DFT results

According to DFT-r2SCAN, the H interstitial (H_{i}) in NV2 in P-31m (another low site, H next to 6 V and 2 N, 1.96 Å from the nearest ideal V site) has a vibrational energy ħω of H in the fixed host (lowest of three modes) of 101 meV, a vibrational energy ħω of H in the fixed host (middle of three modes) of 101 meV and a vibrational energy ħω of H in the fixed host (highest of three modes) of 170 meV.
At the DFT-r2SCAN level, one hydrogen atom captured by a single vacancy in Au in Fm-3m (H next to 3 Au) shows a vibrational energy ħω of H in the fixed host (lowest of three modes) of 99 meV, a vibrational energy ħω of H in the fixed host (middle of three modes) of 101 meV and a vibrational energy ħω of H in the fixed host (highest of three modes) of 101 meV.
At the DFT-r2SCAN level, one hydrogen atom captured by a single vacancy in Pt in Fm-3m (H next to 3 Pt) (remark: run without spin, though r2SCAN would give the crystal moments) shows a vibrational energy ħω of H in the fixed host (lowest of three modes) of 101 meV, a vibrational energy ħω of H in the fixed host (middle of three modes) of 101 meV and a vibrational energy ħω of H in the fixed host (highest of three modes) of 140 meV.
At the DFT-r2SCAN level, hydrogen trapped by the titanium vacancy in Si2Ti in Cmcm (H next to 2 Si and 2 Ti) shows a vibrational energy ħω of H in the fixed host (lowest of three modes) of 89 meV, a vibrational energy ħω of H in the fixed host (middle of three modes) of 101 meV and a vibrational energy ħω of H in the fixed host (highest of three modes) of 140 meV.
According to DFT-r2SCAN, migration of the H interstitial in IrSi in Pnma (at the highest saddle for diffusion in three dimensions, H next to 1 Ir and 2 Si) has a vibrational energy ħω of H in the fixed host (lower of two modes across the path) of 95 meV and a vibrational energy ħω of H in the fixed host (higher of two modes across the path) of 244 meV.
At the DFT-r2SCAN level, migration of the H interstitial in Si2V in P6_222 (at the highest saddle for diffusion along [001], H next to 1 V and 3 Si) shows a vibrational energy ħω of H in the fixed host (lower of two modes across the path) of 147 meV and a vibrational energy ħω of H in the fixed host (higher of two modes across the path) of 217 meV.
According to DFT-r2SCAN, one hydrogen atom captured by a single vacancy in W in Im-3m (H next to 5 W) (remark: it has a very soft mode at the vacancy, so its vibrations are rough) has a vibrational energy ħω of H in the fixed host (lowest of three modes) of 29 meV, a vibrational energy ħω of H in the fixed host (middle of three modes) of 29 meV and a vibrational energy ħω of H in the fixed host (highest of three modes) of 182 meV.
At the DFT-r2SCAN level, H migration by the interstitial mechanism in VN in P-6m2 (at the highest saddle for diffusion along [001], H next to 1 N) shows a vibrational energy ħω of H in the fixed host (lower of two modes across the path) of 125 meV and a vibrational energy ħω of H in the fixed host (higher of two modes across the path) of 267 meV.
According to DFT-r2SCAN, the H interstitial (H_{i}) in AlCV2 in P6_3/mmc (another low site, H next to 3 Al and 2 V, 1.67 Å from the nearest ideal Al site) has a vibrational energy ħω of H in the fixed host (lowest of three modes) of 71 meV, a vibrational energy ħω of H in the fixed host (middle of three modes) of 142 meV and a vibrational energy ħω of H in the fixed host (highest of three modes) of 142 meV.
According to DFT-r2SCAN, H trapped at a vacancy of Ti in TiAl in P4/mmm (H next to 3 Ti and 2 Al) (remark: run without spin, though r2SCAN would give the crystal moments) has a vibrational energy ħω of H in the fixed host (lowest of three modes) of 54 meV, a vibrational energy ħω of H in the fixed host (middle of three modes) of 129 meV and a vibrational energy ħω of H in the fixed host (highest of three modes) of 162 meV.
At the DFT-r2SCAN level, migration of the H interstitial in CTa2 in P-3m1 (at the highest saddle for diffusion in three dimensions, H next to 1 C) shows a vibrational energy ħω of H in the fixed host (lower of two modes across the path) of 265 meV and a vibrational energy ħω of H in the fixed host (higher of two modes across the path) of 274 meV.
At the DFT-r2SCAN level, migration of the H interstitial in CZr in Fm-3m (at the highest saddle for diffusion in three dimensions, H next to 4 C and 4 Zr) shows a vibrational energy ħω of H in the fixed host (lower of two modes across the path) of 145 meV and a vibrational energy ħω of H in the fixed host (higher of two modes across the path) of 145 meV.
At the DFT-r2SCAN level, the H interstitial (H_{i}) in AlMo3 in Pm-3n (most stable site, H next to 3 Mo and 1 Al) shows a vibrational energy ħω of H in the fixed host (lowest of three modes) of 64 meV, a vibrational energy ħω of H in the fixed host (middle of three modes) of 189 meV and a vibrational energy ħω of H in the fixed host (highest of three modes) of 189 meV.
At the DFT-r2SCAN level, migration of the H interstitial in IrO2 in P4_2/mnm (at the highest saddle for diffusion along [001], H next to 2 O) shows a vibrational energy ħω of H in the fixed host (lower of two modes across the path) of 161 meV and a vibrational energy ħω of H in the fixed host (higher of two modes across the path) of 195 meV.
At the DFT-r2SCAN level, H trapped at a vacancy of N in Ti2AlN in P63/mmc (H next to 6 Ti) shows a vibrational energy ħω of H in the fixed host (lowest of three modes) of 107 meV, a vibrational energy ħω of H in the fixed host (middle of three modes) of 109 meV and a vibrational energy ħω of H in the fixed host (highest of three modes) of 109 meV.
At the DFT-r2SCAN level, hydrogen trapped by the osmium vacancy in AlOs in Pm-3m (H next to 1 Os and 4 Al) shows a vibrational energy ħω of H in the fixed host (lowest of three modes) of 85 meV, a vibrational energy ħω of H in the fixed host (middle of three modes) of 85 meV and a vibrational energy ħω of H in the fixed host (highest of three modes) of 231 meV.
At the DFT-r2SCAN level, the H interstitial (H_{i}) in Pd in Fm-3m (most stable site without zero-point energy, H next to 4 Pd) (remark: run without spin, though r2SCAN would give the crystal moments) shows a vibrational energy ħω of H in the fixed host (lowest of three modes) of 125 meV, a vibrational energy ħω of H in the fixed host (middle of three modes) of 125 meV and a vibrational energy ħω of H in the fixed host (highest of three modes) of 125 meV.
According to DFT-r2SCAN, migration of the H interstitial in NNb in P-6m2 (at the highest saddle for diffusion in three dimensions, H next to 1 N, host N displaced off the lattice sites) has a vibrational energy ħω of H in the fixed host (lower of two modes across the path) of 226 meV and a vibrational energy ħω of H in the fixed host (higher of two modes across the path) of 365 meV.
At the DFT-r2SCAN level, migration of the H interstitial in CTi in Fm-3m (at the highest saddle for diffusion in three dimensions, H next to 4 C and 4 Ti) shows a vibrational energy ħω of H in the fixed host (lower of two modes across the path) of 96 meV and a vibrational energy ħω of H in the fixed host (higher of two modes across the path) of 96 meV.
According to DFT-r2SCAN, the H interstitial (H_{i}) in NNb2 in P-31m (another low site, H next to 6 Nb and 2 N, 2.17 Å from the nearest ideal Nb site) has a vibrational energy ħω of H in the fixed host (lowest of three modes) of 92 meV, a vibrational energy ħω of H in the fixed host (middle of three modes) of 92 meV and a vibrational energy ħω of H in the fixed host (highest of three modes) of 143 meV.
According to DFT-r2SCAN, H trapped at a vacancy of C in Ta2AlC in P63/mmc (H next to 6 Ta) has a vibrational energy ħω of H in the fixed host (lowest of three modes) of 85 meV, a vibrational energy ħω of H in the fixed host (middle of three modes) of 90 meV and a vibrational energy ħω of H in the fixed host (highest of three modes) of 90 meV.
At the DFT-r2SCAN level, hydrogen trapped by the aluminum vacancy in Al2Cu in I4/mcm (H next to 2 Al) shows a vibrational energy ħω of H in the fixed host (lowest of three modes) of 67 meV, a vibrational energy ħω of H in the fixed host (middle of three modes) of 106 meV and a vibrational energy ħω of H in the fixed host (highest of three modes) of 199 meV.
According to DFT-r2SCAN, hydrogen trapped by the tantalum vacancy in CTa in Fm-3m (H next to 1 C) has a vibrational energy ħω of H in the fixed host (lowest of three modes) of 69 meV, a vibrational energy ħω of H in the fixed host (middle of three modes) of 69 meV and a vibrational energy ħω of H in the fixed host (highest of three modes) of 356 meV.
According to DFT-r2SCAN, H trapped at a vacancy of Sc in Al3Sc in Pm-3m (H next to 4 Al and 1 Sc) has a vibrational energy ħω of H in the fixed host (lowest of three modes) of 49 meV, a vibrational energy ħω of H in the fixed host (middle of three modes) of 72 meV and a vibrational energy ħω of H in the fixed host (highest of three modes) of 136 meV.
According to DFT-r2SCAN, H migration by the interstitial mechanism in RuSi in Pm-3m (at the highest saddle for diffusion in three dimensions, H next to 3 Ru and 2 Si) has a vibrational energy ħω of H in the fixed host (lower of two modes across the path) of 151 meV and a vibrational energy ħω of H in the fixed host (higher of two modes across the path) of 179 meV.
According to DFT-r2SCAN, the H interstitial (H_{i}) in Al in Fm-3m (another low site, H next to 6 Al, 1.99 Å from the nearest ideal Al site) has a vibrational energy ħω of H in the fixed host (lowest of three modes) of 69 meV, a vibrational energy ħω of H in the fixed host (middle of three modes) of 69 meV and a vibrational energy ħω of H in the fixed host (highest of three modes) of 69 meV.
At the DFT-r2SCAN level, one hydrogen atom captured by a single vacancy in Cu in Fm-3m (H next to 5 Cu) shows a vibrational energy ħω of H in the fixed host (lowest of three modes) of 74 meV, a vibrational energy ħω of H in the fixed host (middle of three modes) of 108 meV and a vibrational energy ħω of H in the fixed host (highest of three modes) of 108 meV.
According to DFT-r2SCAN, hydrogen trapped by the silicon vacancy in NiSi in Pnma (H next to 3 Ni) has a vibrational energy ħω of H in the fixed host (lowest of three modes) of 87 meV, a vibrational energy ħω of H in the fixed host (middle of three modes) of 88 meV and a vibrational energy ħω of H in the fixed host (highest of three modes) of 154 meV.
At the DFT-r2SCAN level, hydrogen trapped by the ruthenium vacancy in RuTi in Pm-3m (H next to 1 Ru and 4 Ti) shows a vibrational energy ħω of H in the fixed host (lowest of three modes) of 102 meV, a vibrational energy ħω of H in the fixed host (middle of three modes) of 102 meV and a vibrational energy ħω of H in the fixed host (highest of three modes) of 191 meV.
At the DFT-r2SCAN level, migration of the H interstitial in Os in P6_3/mmc (at the highest saddle for diffusion in three dimensions, H next to 3 Os) shows a vibrational energy ħω of H in the fixed host (lower of two modes across the path) of 238 meV and a vibrational energy ħω of H in the fixed host (higher of two modes across the path) of 245 meV.
According to DFT-r2SCAN, H trapped at a vacancy of N in Ti2CN in I41/amd (H next to 6 Ti) has a vibrational energy ħω of H in the fixed host (lowest of three modes) of 101 meV, a vibrational energy ħω of H in the fixed host (middle of three modes) of 101 meV and a vibrational energy ħω of H in the fixed host (highest of three modes) of 103 meV.
According to DFT-r2SCAN, migration of the H interstitial in NTi in Fm-3m (at the highest saddle for diffusion in three dimensions, H next to 1 N) has a vibrational energy ħω of H in the fixed host (lower of two modes across the path) of 177 meV and a vibrational energy ħω of H in the fixed host (higher of two modes across the path) of 177 meV.